DFT results

compound & space group & case & method & result \\
\hline
orthorhombic AgPaTe3 & No. 63 & - & r²SCAN+rVV10 & formation energy -0.7 eV/atom \\
rhombohedral PbZn2TiO6 (10-14) surface & No. 146 & - & r²SCAN+rVV10 & semilocal ionisation energy 7.32 eV; semilocal electron affinity 5.79 eV \\
electron-doped H/Si1Ge1Si2/CH₃ (n = 1.9×10¹³ cm⁻², strain ε = +1%) & - & - & VASP (PBE, rigid bands) & Stark shift of the gap 82 meV; gate voltage 2.40 V; capacitance-equivalent thickness 1.75 nm \\
Mo2SeCl2 & Cmcm & - & DFT-HSE06 & calculated least direct gap 1.55 eV \\
NaCaSb3O9 & R-3 & - & DFT-PBEsol & density 5.10 g/cm³ \\
NaHf3Pd5 & P4/nmm & (001) surface & r²SCAN+rVV10 & surface energy 0.2 J/m2 \\
monoclinic Pt4Ge3P & No. 6 & - & DFT-PBE & volume 17 Å³/atom \\
NaPb3 & Pm-3m & (100) surface & r²SCAN+rVV10 & surface energy 0.5 J/m2 \\